Calculated properties

crystal	symmetry	case	functional	remark	result
HfO2 (Pca2₁)	-	(001) film at -2% biaxial strain, uniform polarization reversal with oxygen crossing the cation planes, through Pbcm	HSE06 on r2SCAN+rVV10 geometries	-	calculated band gap (at the transition state) 5.76 eV
polar orthorhombic HfO2 (space group 29) with cation-site B at 12.5% and compensating O vacancies on 3.12% of the O sublattice	-	stress-free, one quasi-random Hf28B4O62 cell	HSE06 on r2SCAN+rVV10 geometries	not checked against measurements	calculated band gap (counting any defect levels) 5.48 eV
strontium zirconium oxide Sr2ZrO4	P4_2/ncm	-	DD-PBE0 on r2SCAN+rVV10 geometries	-	calculated band gap 5.59 eV
polar orthorhombic ZrO2 (space group 29) with cation-site Al at 6.25% and compensating O vacancies on 1.56% of the O sublattice	-	(001) film at -3% biaxial strain, one quasi-random Zr30Al2O63 cell, lowest unconstrained path found for polarization reversal in 32 formula units	HSE06 on r2SCAN+rVV10 geometries	-	calculated band gap (at the transition state) 5.23 eV
perovskite SrZrO3 with 4 Ca for Sr in 8 formula units	-	one quasi-random cell, stress-free, space group Pm	HSE06 on r2SCAN+rVV10 geometries	not checked against measurements	calculated band gap 5.54 eV
antipolar orthorhombic (Pbca) HfO2 co-doped with 6.25 cat.% Gd and 6.25 cat.% Ta	-	stress-free, one quasi-random Hf28Gd2Ta2O64 cell	r2SCAN+rVV10	not checked against measurements; 4f levels left out	calculated band gap (counting any defect levels) 4.23 eV
monoclinic P21/c ZrO2 co-doped with In (3.12%) and Nb (3.12%) on the cation sublattice	-	stress-free, one quasi-random Zr30InNbO64 cell	hybrid DFT (HSE06)	not checked against measurements	calculated band gap (counting any defect levels) 4.64 eV
wz-AlN with In on 16.7% of all cation sites, added plane by plane to adjacent (0001) layers	-	stress-free, Al40In8N48 cell, uniform polarization reversal through the layered hexagonal structure	HSE06 on r2SCAN+rVV10 geometries	-	calculated band gap (at the transition state) 3.66 eV
180° wall with an (100) wall plane in the polar o-phase (Pca2_1) of ZrO2	-	with the tetragonal pattern kept and the polar layers shifted by half a cell, strained across the polar axis by 0% along a and +3% along b	HSE06 on r2SCAN+rVV10 geometries	not checked against measurements	calculated band gap (of a single domain, on the supercell's k-mesh) 5.44 eV; calculated band gap (with the walls, on the supercell's k-mesh) 5.48 eV; valence band edge relative to a single domain's -0.02 eV; conduction band edge relative to a single domain's 0.02 eV
orthorhombic Pca2_1 ZrO2 doped with Si on 3.12% of the cation sites, with uncompensated vacancies on 3.12% of the O sites	-	stress-free, one quasi-random Zr31SiO62 cell	hybrid DFT (HSE06)	not checked against measurements	calculated band gap (counting any defect levels) 1.91 eV
wurtzite AlN with In on 25% of the cation sites, with the dopants confined to every second basal plane	-	stress-free, Al36In12N48 cell	DFT (r2SCAN)	the same calculation in HSE06 missed its lab check	calculated band gap (counting any defect levels) 2.53 eV
polar orthorhombic (Pca21) Hf0.5Zr0.5O2 with Sc on 6.25% of the cation sites and compensating vacancies on 1.56% of the O sites	-	(001) film at -2% biaxial strain, one quasi-random Hf15Zr15Sc2O63 cell	HSE06 on r2SCAN+rVV10 geometries	not checked against measurements	calculated band gap (counting any defect levels) 5.03 eV